[WC] monoclinic F2LaLuS2 [C2/m, monoclinic] (remark: doubtful: it includes the strain energy of another functional's geometry): energy of mixing from LaSF and LuSF in the P63/mmc structure = 22.86 meV/atom